We ran r2SCAN meta-GGA on Cu5Pt3 (#65) and found that its lattice constant a is 7.227 Å, its lattice constant b is 7.581 Å, its lattice constant c is 3.803 Å, its density is 14.39 g/cm³ and its mean distance to the nearest neighbour is 2.593 Å.
We ran HSE06 hybrid DFT on ClFNa (#139) (+0.8% isotropic strain within the (110) plane) and found that its lattice constant a is 3.374 Å, its lattice constant c is 18.98 Å, its density is 2.381 g/cm³, its mean distance to the nearest neighbour is 2.194 Å, its shortest distance from Na to its first shell of neighbours is 2.297 Å and its longest distance from Na to its first shell of neighbours is 2.403 Å.
When AsAuBi (#198) is calculated with PET-OMAD-S (machine-learned potential), the lowest optical phonon at the zone centre (negative if imaginary) is 39.05 cm⁻¹.
When Pt6In (R-3) is calculated with WC (remark: doubtful: it includes the strain energy of another functional's geometry), the formation energy is -0.05 eV per atom.